## rock-salt CsCl, (001) facet, thickness t = 6.9 Å
HSE06@PBE results
E_vac − E_VBM: 6.77 eV
experimental value: CsCl (Pm-3m): ionisation energy 7.71 eV (photoelectric threshold)

## ordered CdS0.6Se0.4 (space group I-4m2, tetragonal), (100) facet, thickness t = 6.3 Å
DFT (LDA) results
E_vac − E_VBM: 5.92 eV

## ordered In0.75Ga0.25Se, ultrathin sheet
DFT-PBEsol results
remark: doubtful
E_vac − E_VBM: 6.01 eV

## rhombohedral SbI3, ultrathin sheet, 3-layer
DFT (LDA) results
E_vac − E_VBM: 6.16 eV

## θ-Al2O3, (100) facet, thickness t = 11.6 Å
HSE06+D3(BJ) results
E_vac − E_VBM: 8.22 eV

## MoSSe (space group P3m1, trigonal), ultrathin sheet, 3-layer
rVV10 results
remark: doubtful
E_vac − E_VBM: 4.78 eV

## Bi2O2Se (space group I4/mmm, tetragonal), (101) facet, thickness t = 11.0 Å
DFT-PBE results
E_vac − E_VBM: 4.52 eV
experimental value: Bi2O2Se (I4/mmm): ionisation energy 5.1 eV (n-type, valence band level)

## PbGeSSe (space group Pmn21, orthorhombic), (100) facet, thickness t = 6.0 Å
revPBE results
remark: doubtful: the cell's symmetry or starting geometry may have kept it from a lower structure
E_vac − E_VBM: 4.25 eV

## lonsdaleite-type Sn, (0001) facet, H-capped slab of thickness 3.9 Å
DFT-PBE results
E_vac − E_VBM: 4.97 eV

## PbCdSeTe (space group R3m), (11-20) surface, 8.5 Å film
rev-vdW-DF2 results
E_vac − E_VBM: 4.96 eV

## t-Te, (0001) facet, thickness t = 6.0 Å
DFT-PBE results
E_vac − E_VBM: 5.64 eV
experimental value: Te (P3121): ionisation energy 4.9 eV (sum of gap and electron affinity)

## TiS2 (space group Pca21, orthorhombic), (100) facet, thickness t = 12.2 Å
DFT-PBE results
E_vac − E_VBM: 4.69 eV